| crystal | system | theory | remark | -1/-2 CTL relative to the Al0.25Ga0.75N VBM [eV] |
|---|---|---|---|---|
| N dangling-bond site backed by two Si with F added, close to the Si3N4/polar-Al0.25Ga0.75N interfaces | 4.6 Å into the amorphous Si3N4 from interface 2, the N face, (000-1), of Al0.25Ga0.75N against Si3N4 | r2SCAN | one site in one model; a lower structure may be missing; the passivant doesn't stay bonded at the defect; the defect moves or rebonds away from this site; the same calculation in HSE06 missed its lab check | 2.40 |